Computed values

compound & system & functional & remark & C_Q(¹⁷O) [MHz] & EFG tensor asymmetry \\
\hline
amorphous InGaZnO4 (cooled at 3 K/ps) & O atom (bonded to 2 In, 1 Ga and 1 Zn; 3.63 Å from the defect) at interstitial H (charge -1; as a hydroxyl; nearest metals Ga at 2.4 Å, Zn at 2.6 Å, Ga at 2.6 Å, In at 2.7 Å and In at 2.9 Å) & r2SCAN meta-GGA & such values missed their lab check; a learned potential made the glass; metals trap two of the electrons, and in HSE06 such forms are almost never as stable as charge +1; includes a lasting rearrangement of the glass & -2.73 & 0.25 \\